First-principles data

Within r²SCAN+SOC, Zr<sub>2</sub>VGe<sub>6</sub> [C222, No. 21] is found to have a DOS within ~0.2 eV of E<sub>F</sub> of 0.353 states/eV per atom.

Within r2SCAN, Ta<sub>2</sub>B [I4/mcm, No. 140] (biaxially strained by +3% in the (001) plane) is found to have a DOS within ~0.2 eV of E<sub>F</sub> of 0.466 states/eV per atom, an energy relative to the unstrained structure of 36.48 meV atom⁻¹ and an average in-plane stress (σ<sub>xx</sub> + σ<sub>yy</sub>)/2 (tensile > 0) of 14.07 GPa.